{"compound": "Ca3SnTe4", "space_group": "P4/mmm", "method": "r²SCANh", "calculated band gap [eV]": 1.1}
{"compound": "Cu5Au4Al", "space_group": "P-1", "method": "r2SCAN", "surface energy of the lowest termination of the easiest face [J/m²]": 1.00, "work function of the lowest termination of the easiest face [eV]": 5.09}
{"compound": "cubic AgReHf₂", "space_group": "Fm-3m, No. 225", "method": "r2SCAN", "bulk modulus [GPa]": 174}
{"compound": "AlTa₄C₃ MAX phase(10-10) surface", "method": "r2SCAN", "remark": "on (10−10), with the saddle 0.08 eV below the gas", "barrier to splitting gaseous NH3 in r2SCAN [eV]": 0.00}
{"compound": "rhombohedral aluminium carbide", "method": "derived from HSE06, and from the study of doping limits (r²SCAN, against HSE06's band edges)", "span between the two doping limits [eV]": 2.47}
{"compound": "Sc2TeSe2", "space_group": "Immm", "system": "(011) surface", "method": "r²SCAN+rVV10", "surface energy [J/m²]": 0.5}
{"compound": "monoclinic TiLuO₃Br(001) surface", "space_group": "C2/m, No. 12", "method": "HSE06, as a correction to r²SCAN", "electron affinity by HSE06 [eV]": 4.01, "ionisation energy by HSE06 [eV]": 8.25}
{"compound": "PbSeO4", "space_group": "P21/c", "method": "r²SCAN+rVV10", "net magnetic moment [μB per atom]": 0.0}
{"compound": "Fe4CoAl5", "space_group": "P4/mmm", "system": "no spin", "method": "r2SCAN", "density [g/cm³]": 6.06, "cohesive energy [eV/atom]": 4.30, "states at Fermi level [per eV per atom]": 1.162}
{"compound": "MgB12C2", "space_group": "Imma", "system": "(100) surface, atoms: as cut", "method": "band alignment in G0W0 (on r²SCAN's bands)", "ionisation energy by G0W0 [eV]": 7.38, "electron affinity by G0W0 [eV]": 4.21}
{"compound": "Cu3Au-type SnPd₃(221) surface", "method": "r²SCAN+rVV10", "work function [eV]": 4.6}
{"compound": "tetragonal germanium(IV) sulfide", "space_group": "I-42d, No. 122", "system": "fluorine in an interstitial position", "method": "r²SCAN, against HSE06's band edges", "defect's donor level, below the conduction-band bottom [eV]": 2.24, "defect's acceptor level, above the valence-band top [eV]": 1.46, "defect's deepest level, from the nearer band edge [eV]": 1.46}
{"compound": "triclinic MnK₄O₄", "space_group": "P-1, No. 2", "method": "r²SCAN+U", "calculated band gap [eV]": 1.1}
{"compound": "rhombohedral Sn₄Ti₆Zr", "space_group": "R-3m, No. 166", "method": "r2SCAN", "net magnetic moment [μB per atom]": 0.0}
{"compound": "HfW17Se36", "space_group": "P-6m2", "method": "HSE06+D3", "net magnetic moment [μB per atom]": 0.0}
{"compound": "rhombohedral Ba₃SeO₆", "space_group": "R-3, No. 148", "method": "HSE06", "calculated least direct gap [eV]": 4.67, "calculated band gap with spin-orbit coupling [eV]": 4.67}
{"compound": "trigonal HfZnN₂(20-21) surface", "space_group": "P3m1, No. 156", "method": "r2SCAN", "surface energy [J/m²]": 1.8}
{"compound": "monoclinic Nb₂Sn₂O₇", "space_group": "C2/m, No. 12", "method": "HSE06", "formation energy [eV per atom]": -2.1}
{"compound": "Ca2IrO4", "space_group": "P-62m", "system": "(10-10) surface", "method": "RPBE", "adsorption energy of OH by RPBE [eV]": -0.40, "adsorption energy of OOH by RPBE [eV]": 2.71, "adsorption energy of OH less that of OOH by RPBE [eV]": -3.112}
{"compound": "orthorhombic WVHf(110) surface", "space_group": "Imma, No. 74", "method": "r2SCAN", "surface energy [J/m²]": 2.8}
{"compound": "orthorhombic In₂LiI₃", "space_group": "Pnma, No. 62", "method": "r²SCAN+rVV10", "elongation of the equilibrium shape": 1.005, "flatness of the equilibrium shape": 1.16, "share of the equilibrium shape on its main form of face [%]": 27, "mean surface energy of the equilibrium shape [J/m²]": 0.20, "formation energy of a 5 nm particle [eV per atom]": -0.702, "sphericity of the equilibrium shape": 0.94}
{"compound": "trigonal Ta₄Sr₅O₁₅(0001) surface", "space_group": "P-3m1, No. 164", "method": "r2SCAN", "ionization potential [eV]": 5.3}
{"compound": "orthorhombic NiZr₂Sc", "space_group": "Cmcm, No. 63", "method": "r2SCAN", "volume [Å³ per atom]": 20}
{"compound": "Ag3AsS4", "space_group": "Pmn21", "system": "Hf on As's site", "method": "the study of a defect (r²SCAN, against HSE06's band edges)", "defect's formation energy in mid-gap, under the growth that favours it [eV]": 1.13}
{"compound": "YHf5N4", "space_group": "C2/m", "method": "r²SCANh", "net magnetic moment [μB per atom]": 0.0}
{"compound": "monoclinic Ge₃SbTe₆(20-3) surface", "space_group": "P2₁/m, No. 11", "method": "r²SCAN+rVV10", "surface energy [J/m²]": 0.3}
{"compound": "tetragonal Ga₄SiSb₂Te", "space_group": "I-42m, No. 121", "method": "the study of doping limits (r²SCAN, against HSE06's band edges)", "n-type doping limit below the conduction-band bottom [eV]": 0.61, "p-type doping limit above the valence-band top [eV]": 0.18}
{"compound": "orthorhombic PbSrGeO₄", "space_group": "P2₁2₁2₁, No. 19", "method": "r2SCAN", "density [g/cm³]": 6.54, "energy above competing phases [meV/atom]": -17, "cohesive energy [eV/atom]": 5.01}
{"compound": "cubic Hf₇Te", "space_group": "Fm-3m, No. 225", "method": "r2SCAN", "formation energy [eV per atom]": -0.1}
{"compound": "triclinic Ti₇Nb₈C₁₆Bi", "space_group": "P-1, No. 2", "method": "r2SCAN", "shear modulus [GPa]": 186, "Young's modulus [GPa]": 452}
{"compound": "Zr3O", "space_group": "P6322", "system": "(11-21) surface", "method": "the study of adsorption in HSE06+D4 (starting from r²SCAN's structures)", "remark": "on one of two sides that nearly tie", "adsorption energy of H by HSE06+D4 [eV]": -1.42}
{"compound": "trigonal molybdenum sulfoselenide", "space_group": "P-3m1, No. 164", "method": "optB86b-vdW", "density [g/cm³]": 5.90, "energy above competing phases [meV/atom]": 15}